Calculations on the gas-phase dissociative electron attachment e⁻ + GeEt3 → GeEt2⁻ + C2H5 with PBE0-D3(BJ)//ωB97X-D3(BJ) (remark: not checked against measurements) yield a minimum energy thermochemically required for the reaction at 0 K of 1.29 eV.
Calculations on the gas-phase dissociative ionization e⁻ + TaF3Cl2 → TaF3Cl + Cl⁺ + 2 e⁻ with B2GP-PLYP-D3(BJ)//ωB97X-D3(BJ) (remark: not checked against measurements) yield a minimum energy thermochemically required for the reaction at 0 K of 17.11 eV.